First-principles data

Task: estimate the r2SCAN meta-GGA result for the lithium indium aluminum sulfide Li3InAl2S6 in No. 82 (same cell size and shape as Li3InAl2Se6).
Answer: average distance from each atom to its closest neighbor 2.413 angstrom and average S-site bond length (4 nearest neighbors) 2.516 angstrom

Q: What does r2SCAN meta-GGA give for the indium aluminum phosphide In2Al3P5 in No. 160 (same cell size and shape as In2Al3As5)?
A: The average distance from each atom to its closest neighbor is 2.481 angstrom and the average P-site bond length (4 nearest neighbors) is 2.534 angstrom.

Task: estimate the r2SCAN meta-GGA result for the hafnium tin nitride Hf2SnN in No. 166 (same cell size and shape as Ti2SnN).
Answer: average distance from each atom to its closest neighbor 2.345 angstrom and average Hf-site bond length (3 nearest neighbors) 2.171 angstrom

Task: estimate the r2SCAN meta-GGA result for Ba4OS3 in No. 12 (same cell size and shape as Ra4S3O).
Answer: average distance from each atom to its closest neighbor 3.091 angstrom and average Ba-site bond length (6 nearest neighbors) 3.187 angstrom

Q: What does r2SCAN meta-GGA give for Ge8SiSn3 in No. 156 (sheared by +4.5% between the [11-20] and [0001] axes)?
A: The average distance from each atom to its closest neighbor is 2.493 angstrom, the minimum first-shell coordination distance d_min of Sn is 2.577 angstrom and the longest Sn bond length in the first coordination shell is 2.663 angstrom.

Task: estimate the r2SCAN meta-GGA result for the rubidium yttrium selenide RbYSe2 in No. 166 (same cell size and shape as RbScSe2).
Answer: average distance from each atom to its closest neighbor 2.942 angstrom and average Y-site bond length (6 nearest neighbors) 2.824 angstrom

Task: estimate the r2SCAN meta-GGA result for As3In4N in No. 156 (same cell size and shape as In4NP3).
Answer: average distance from each atom to its closest neighbor 2.404 angstrom and average As-site bond length (4 nearest neighbors) 2.531 angstrom

Q: What does r2SCAN meta-GGA give for the magnesium indium gallium oxide MgInGaO4 in No. 160 ((0001) biaxial strain, ε_∥ = -3%, ε_⊥ = 0)?
A: The average distance from each atom to its closest neighbor is 1.944 angstrom, the minimum first-shell coordination distance d_min of O is 1.873 angstrom and the longest O bond length in the first coordination shell is 2.149 angstrom.

Task: estimate the rVV10 result for BrHIIn in No. 160 (same cell size and shape as YHBrI).
Answer: average distance from each atom to its closest neighbor 2.688 angstrom and average In-site bond length (3 nearest neighbors) 2.273 angstrom

Task: estimate the r2SCAN meta-GGA result for CuFSeSr in No. 129 (same cell size and shape as SrCuSF).
Answer: average distance from each atom to its closest neighbor 2.450 angstrom and average Se-site bond length (4 nearest neighbors) 2.470 angstrom

Task: estimate the r2SCAN meta-GGA result for AlAs4Ga5Sb2 in No. 25 (same cell size and shape as Ga5AlP4Sb2).
Answer: average distance from each atom to its closest neighbor 2.432 angstrom and average As-site bond length (4 nearest neighbors) 2.418 angstrom

Task: estimate the r2SCAN meta-GGA result for intermetallic ZrAgCuSn in No. 216 (same cell size and shape as ZrRhCuSn).
Answer: average distance from each atom to its closest neighbor 2.791 angstrom and average Ag-site bond length (8 nearest neighbors) 2.791 angstrom

Task: estimate the r2SCAN meta-GGA result for the rubidium arsenide RbAs in No. 63 (same cell size and shape as CsAs).
Answer: average distance from each atom to its closest neighbor 3.124 angstrom and average Rb-site bond length (15 nearest neighbors) 4.105 angstrom

Q: What does r2SCAN meta-GGA give for CsGeO6I in P312 (on the lattice of RbGeO6I)?
A: The average distance from each atom to its closest neighbor is 2.000 angstrom and the average Cs-site bond length (6 nearest neighbors) is 2.895 angstrom.

Q: What does r2SCAN meta-GGA give for Ba2CdMgSe6Zn2 in No. 12 ((010) biaxial strain, ε_∥ = +1.6%, ε_⊥ = 0)?
A: The average distance from each atom to its closest neighbor is 2.668 angstrom, the minimum first-shell coordination distance d_min of Zn is 2.438 angstrom and the longest Zn bond length in the first coordination shell is 2.519 angstrom.

Task: estimate the DFT (PBEsol) result for the potassium indium telluride KInTe2 in No. 140 (same cell size and shape as TlInTe2).
Answer: average distance from each atom to its closest neighbor 2.998 angstrom and average K-site bond length (10 nearest neighbors) 3.558 angstrom

Task: estimate the r2SCAN meta-GGA result for intermetallic VWNbRu in No. 216 (same cell size and shape as VWMoRu).
Answer: average distance from each atom to its closest neighbor 2.670 angstrom and average Nb-site bond length (8 nearest neighbors) 2.670 angstrom

Q: What does HSE06 hybrid DFT give for rock-salt lead selenide (sheared by +1.8% between the [001] and [110] axes)?
A: The average distance from each atom to its closest neighbor is 3.086 angstrom, the minimum first-shell coordination distance d_min of Se is 3.086 angstrom and the longest Se bond length in the first coordination shell is 3.086 angstrom.

Task: estimate the DFT (PBEsol) result for intermetallic CaTiGa in No. 129 (same cell size and shape as CaScGa).
Answer: average distance from each atom to its closest neighbor 2.883 angstrom and average Ti-site bond length (4 nearest neighbors) 2.667 angstrom

Q: What does r2SCAN meta-GGA give for intermetallic BaCaAu2Bi2 in No. 164 (same cell size and shape as BaCaAu2Sb2)?
A: The average distance from each atom to its closest neighbor is 2.964 angstrom and the average Bi-site bond length (3 nearest neighbors) is 2.755 angstrom.

Task: estimate the r2SCAN meta-GGA result for Ag2AlBS4 in I-4 (+1.5% biaxial strain in the (001) plane, other dimensions held).
Answer: average distance from each atom to its closest neighbor 2.158 angstrom, minimum first-shell coordination distance d_min of Al 2.283 angstrom and longest Al bond length in the first coordination shell 2.283 angstrom

Task: estimate the r2SCAN meta-GGA result for intermetallic Cu5Al in No. 65 (same cell size and shape as Ni5Al).
Answer: average distance from each atom to its closest neighbor 2.467 angstrom and average Cu-site bond length (12 nearest neighbors) 2.481 angstrom

Q: What does r2SCAN meta-GGA give for B2La2NiPdRh4 in No. 139 (+3% strain along the [001] axis, no transverse cell relaxation)?
A: The average distance from each atom to its closest neighbor is 2.302 angstrom, the minimum first-shell coordination distance d_min of Ni is 2.058 angstrom and the longest Ni bond length in the first coordination shell is 2.058 angstrom.

Task: estimate the r2SCAN meta-GGA result for GePt3Si2TiZr2 in No. 44 (sheared by +0.75% between the [010] and [001] axes).
Answer: average distance from each atom to its closest neighbor 2.566 angstrom, minimum first-shell coordination distance d_min of Ti 2.546 angstrom and longest Ti bond length in the first coordination shell 2.553 angstrom